Computed values

ScCsS₂ (P6₃/mmc, hexagonal), uniaxial [1-100] strain of -3% | PBEsol | energy difference ΔE with respect to the unstrained lattice: 5.424 meV atom⁻¹ | σ_uniaxial (tensile > 0): -2.264 GPa
ZnMgSSe (R3m, rhombohedral), biaxially strained by -1.5% in the (10-10) plane | PBEsol | energy difference ΔE with respect to the unstrained lattice: 3.106 meV atom⁻¹ | average in-plane stress (σ_xx + σ_yy)/2 (tensile > 0): -1.483 GPa
10H-zinc sulfide (P6₃mc, hexagonal), biaxially strained by +0.75% in the (11-20) plane | Stillinger-Weber (force field) | energy difference ΔE with respect to the unstrained lattice: 0.667 meV atom⁻¹ | average in-plane stress (σ_xx + σ_yy)/2 (tensile > 0): 0.718 GPa
cuprite cuprous oxide, +2.25% strain along [111], no Poisson relaxation | PBEsol | energy difference ΔE with respect to the unstrained lattice: 2.664 meV atom⁻¹ | σ_uniaxial (tensile > 0): 2.999 GPa
RhSrKH₆ (F-43m, cubic), biaxially strained by +3% in the (110) plane | r²SCAN | energy difference ΔE with respect to the unstrained lattice: 4.848 meV atom⁻¹ | average in-plane stress (σ_xx + σ_yy)/2 (tensile > 0): 1.938 GPa
Ta2O5 (Pmmn), -0.8% biaxial strain in the (100) plane | PET-OMAD-S (machine-learned potential) (remark: doubtful) | energy difference ΔE with respect to the unstrained lattice: 2.642 meV atom⁻¹ | average in-plane stress (σ_xx + σ_yy)/2 (tensile > 0): -3.890 GPa
magnesium metastannate (P2₁/m, monoclinic), (001) in-plane biaxial strain of +3%, no out-of-plane cell relaxation | MACE-MPA-0+D3(BJ) (machine-learned potential) | energy difference ΔE with respect to the unstrained lattice: 16.24 meV atom⁻¹ | average in-plane stress (σ_xx + σ_yy)/2 (tensile > 0): 5.915 GPa
Zn₃CdO₄ (P-4m2, tetragonal), uniaxial [001] strain of +1% | PBEsol | energy difference ΔE with respect to the unstrained lattice: 0.197 meV atom⁻¹ | σ_uniaxial (tensile > 0): 0.506 GPa